crystal	symmetry	theory	result
zincblende Si0.5Ge0.5	-	GGA-PBEsol	shear modulus (Hill average) 57.34 GPa; Young's modulus (Hill average) 139.5 GPa; energy relative to the wurtzite structure -11.98 meV/atom; Poisson's ratio (Hill average) 0.217; Vickers hardness (empirical estimate) 8.658 GPa
trigonal BiNb2PS4	P-3m1, no. 164	SCAN	computed band gap 0.00 eV